Simulation summary

compound, case, functional, remark, stable charge q between the valence and conduction band edges of a-In2O3 [e]
"substitutional aluminum (Al_In) near the interface in an amorphous HfO2-on-In2O3 stack, both layers amorphous", "in the amorphous In2O3, 0.3 Å away from interface 1", HSE06, one site in one model; shallow levels aren't counted, 0.00